Simulation summary

InGa3N4 [P3m1], neutral H interstitial, 32-atom cell, from the pure elements by SevenNet-0 (machine-learned potential) -> formation energy 0.78 eV
tetragonal O2Zr, neutral missing Zr atom (VZr), 24-atom cell, Zr-rich by DFT (PBEsol) -> formation energy 16.53 eV
GaAs [R-3m], neutral As interstitial, 28-atom cell, As-rich by DFT-LDA (remark: doubtful: it includes the strain energy of another functional's geometry) -> formation energy 2.28 eV
FeSi-type RuSi [P213], neutral missing Ru atom (VRu), 32-atom cell, Si-rich by SevenNet-l3i5 (machine-learned potential) -> formation energy 0.11 eV
Cl4Hf [P-1], neutral missing Cl atom (VCl) (2-fold site), 30-atom cell, Cl-rich by r²SCAN+rVV10 (remark: doubtful: it includes the strain energy of another functional's geometry) -> formation energy 4.30 eV
wurtzite MgTe, neutral Cu in an interstitial position (Cu_i), under -0.75% of biaxial strain in the (0001) plane, 36-atom cell, Mg-rich by PBEsol+D3 (remark: doubtful: it includes the strain energy of another functional's geometry) -> formation energy 2.69 eV
N3NbTa5 [Cm], neutral Nb antisite on the Ta site (NbTa) (site 3 of 3), 27-atom cell, from the pure elements by DFT-LDA (remark: doubtful: it includes the strain energy of another functional's geometry) -> formation energy -0.03 eV
GaAl3N4 [P-43m], neutral Ga-on-Al antisite, 32-atom cell, from the pure elements by PET-OMat-S (machine-learned potential) -> formation energy 1.87 eV
AuCu3-type Sn3Y [Pm-3m], neutral Sn self-interstitial (Sn_i), 32-atom cell, Y-rich by revTPSS (remark: doubtful: it includes the strain energy of another functional's geometry) -> formation energy 3.62 eV
CInTiZr [P-6m2], neutral missing In atom (VIn) (next to 6 In and 6 Zr), 32-atom cell, from the pure elements by DFT (PBE) (remark: doubtful: it includes the strain energy of another functional's geometry) -> formation energy 2.31 eV
Li4AlTaO6 [Amm2], neutral Al-on-Li antisite (5-fold site), 36-atom cell, from the pure elements by DFT (PBE) (remark: doubtful: it includes the strain energy of another functional's geometry) -> formation energy 1.82 eV
TeZn [I-4m2], neutral Te self-interstitial (Te_i), under +1.2% of biaxial strain in the (001) plane, 32-atom cell, Te-rich by PET-OMat-S+D3(BJ) (machine-learned potential) -> formation energy 2.20 eV
Ge3Si5 [Cmm2], neutral Si antisite on the Ge site (SiGe) (next to 1 Ge and 3 Si), 32-atom cell, Ge-rich by DFT (PBEsol) -> formation energy -0.05 eV
AlCu [R-3m], neutral missing Al atom (VAl), 32-atom cell, Al-rich by DFT (PBE) -> formation energy 1.12 eV
C4MoSi2W [P3m1], neutral missing Si atom (VSi) (site 2 of 2), 32-atom cell, from the pure elements by DFT-LDA (remark: doubtful: it includes the strain energy of another functional's geometry) -> formation energy 6.67 eV
Mg2PCl [P3m1], neutral P vacancy, 36-atom cell, from the pure elements by DFT (PBE) -> formation energy 3.54 eV
FePd [P63/mmc], neutral Pd vacancy, 36-atom cell, Fe-rich by DFT (PBEsol) -> formation energy 2.04 eV
Mn2PtNi5 [P4/mmm], neutral Ni vacancy (next to 4 Mn, 6 Ni and 2 Pt), 32-atom cell, from the pure elements by DFT (PBEsol) -> formation energy 1.96 eV
PdSSe [P21/c], neutral Se antisite on the S site (SeS), 24-atom cell, from the pure elements by DFT (PBEsol) -> formation energy 0.08 eV
Be5Sc [P6/mmm], neutral missing Be atom (VBe) (6-fold site), 36-atom cell, Sc-rich by r2SCAN meta-GGA -> formation energy 1.37 eV
InGaP2 [R-3m], neutral P vacancy, 28-atom cell, from the pure elements by MACE-MPA-0 (machine-learned potential) -> formation energy -0.21 eV
Ba3Si4 [P42/mnm], neutral Ba interstitial, 28-atom cell, Ba-rich by PET-MAD-S 1.6 (machine-learned potential) -> formation energy 2.07 eV
HfTaNbC3 [I4mm], neutral Ta-on-Hf antisite, 30-atom cell, from the pure elements by MACE-MPA-0 (machine-learned potential) -> formation energy 0.76 eV
In4TeSe2S [R3m], neutral S vacancy, 32-atom cell, from the pure elements by PBE+D3 (remark: doubtful: it includes the strain energy of another functional's geometry) -> formation energy 2.69 eV